Calculated properties

r2SCAN predicts that an O atom (bonded to 1 In and 3 Zn; 3.48 Å from the defect) at an O vacancy (charge 0; the missing O was bonded to 1 In and 2 Zn; nearest metals Zn at 1.4 Å, In at 1.7 Å, Zn at 1.8 Å, In at 3.2 Å and Zn at 3.5 Å) in amorphous InGaZnO4 (cooled at 270 K/ps) (remark: such values missed their lab check; a learned potential made the glass; the structure isn't a minimum in HSE06) has a ¹⁷O NMR quadrupolar coupling parameter C_Q of 3.27 MHz and an asymmetry parameter of the nuclear quadrupole interaction of 0.71.